| Formula | Symmetry | Method | ρ [g/cc] | Mean distance to the closest neighbouring atom [Å] | Length of lattice vector a [Å] | c-axis length [Å] | avg. distance from N to its 6 NNs [Å] | avg. distance from C to its 6 NNs [Å] |
|---|---|---|---|---|---|---|---|---|
| Ta2Nb2C3N | P3m1, No. 156 | DFT-PBEsol | 11.46 | 2.196 | 3.050 | 10.75 | 2.242 | 2.206 |